First-principles data

PBEsol on r2SCAN+rVV10 geometries run on suspended 5-cation-layer-thick membrane cut parallel to the (110) plane of polar orthorhombic HfO₂ (Pmn2_1), indices referred to a 3.4 × 5.1 × 3.8 Å cell, in-plane lattice parameters optimized, as-cut areas used, clean surfaces (remark: not checked against measurements; the film left that phase as it relaxed, and what it became depends on the search) finished: excess energy per surface area (mean of both faces, relative to the crystal) = 1.099 J/m², energy relative to the bulk monoclinic (P21/c) phase = 435.1 meV per cation, magnitude of the difference between its faces' vacuum levels = 0.00 eV
r2SCAN on r2SCAN+rVV10 geometries run on unsupported (001) nanosheet comprising 6 cationic layers of orthorhombic Pca21-Hf₀.₅Zr₀.₅O₂, polar axis: c, cation order: alternating Hf/Zr planes, HCl uptake per face: 2 per 26 Å² cell, face labels: by as-cut polarization (remark: not checked against measurements; the film left that phase as it relaxed, and what it became depends on the search) finished: excess energy per surface area (mean of both faces, relative to the crystal and free HCl at 0 K) = -0.156 J/m², energy relative to the bulk monoclinic (P21/c) phase and free HCl at 0 K = 12.5 meV per cation
r2SCAN+rVV10 run on a free-standing (011) film of 8 cation layers cut from polar orthorhombic (Pca21) ZrO2, polar axis c, with 1 H2O taken up on each face per 38 Å² cell (remark: not checked against measurements; includes the effect of the field from its faces' net charge; it may have no barrier to the lower form; only metastable) finished: excess energy per surface area (mean of both faces, relative to the crystal and free H2O at 0 K) = 1.110 J/m², energy relative to the bulk monoclinic (P21/c) phase and free H2O at 0 K = 362.5 meV per cation, energy above the lowest structure found for this film = 40 meV per cation